Computed values

w-AlN, Ce_Al, neutral charge state, 1 unpaired electron, defect concentration 1 × 10²⁰ cm⁻³ by PBEsol (partly with r2SCAN force constants) + T-matrix and Boltzmann transport (remark: the same calculation in r2SCAN missed its lab check; leaves out scattering by the defect's spin or reorientation; sensitive to a small gap between the defect's levels) -> average inverse relaxation time for phonon-defect scattering at 2 THz 13 ns⁻¹, average inverse relaxation time for phonon-defect scattering at 3 THz 750 ns⁻¹, average inverse relaxation time for phonon-defect scattering at 4 THz 140 ns⁻¹, average inverse relaxation time for phonon-defect scattering at 6 THz 87 ns⁻¹, average inverse relaxation time for phonon-defect scattering at 8 THz 120 ns⁻¹, average inverse relaxation time for phonon-defect scattering at 12 THz 94 ns⁻¹
Si–N bond cleavage in Si(CH3)3-NHSiH3 (a cluster model of SiCN) by aqueous F⁻ in the presence of NH4⁺, 3 more waters included explicitly, 1 mol dm⁻³ etchant with its components already associated, proceeds associatively by LC-ωPBE-D3(BJ)/SMD//B3LYP-D4 (remark: this method missed its lab check) -> relative Gibbs energy of the pre-reactive complex (25 °C, separated reactants as zero) 24.6 kJ/mol, Gibbs free energy of the first transition state (Si-F bond formation) relative to the separated reactants at 25 °C 72.5 kJ/mol, G_rel of the intermediate (adduct, 25 °C, separated reactants as reference) 47.7 kJ/mol, Gibbs free energy of the product complex relative to the separated reactants at 25 °C 10.5 kJ/mol